Computed values

Within r2SCAN+rVV10, one Re atom on an ideal, vacancy-free InSe ML membrane (freestanding) (where it lands) (remark: the spin state depends on the k-mesh) is found to have a Hirshfeld moment of Re of 4.92 μB and a net spin moment of 5 μB.